First-principles data

hexagonal NbN (niobium nitride) (#187), diffusion of interstitial fluorine, along the fastest direction [001], p(F₂) = 1 bar, assuming a dilute solution and no compound formation by RPBE + harmonic transition-state theory on rescaled r2SCAN geometries and vibrations (remark: not checked against measurements) → log10 P (permeability in atoms/m/s, T = 100 °C) -35.2, log10 P (permeability in atoms/m/s, T = 400 °C) -11.6, log10 P (permeability in atoms/m/s, T = 800 °C) -0.6
orthorhombic ZrSi₂ (zirconium disilicide) (#63), diffusion of interstitial carbon, along [001], the fastest diffusion direction, p(CH₄) = p(H₂) = 1 bar, assuming a dilute solution and no compound formation by r2SCAN+rVV10 + harmonic transition-state theory on rescaled r2SCAN geometries and vibrations (remark: not checked against measurements; the barrier within one plane is at rougher settings; one hop wasn't confirmed by a DFT saddle, so a barrier may be higher) → log10 P (permeability in atoms/m/s, T = 100 °C) -36.0, log10 P (permeability in atoms/m/s, T = 400 °C) -7.6, log10 P (permeability in atoms/m/s, T = 800 °C) 5.8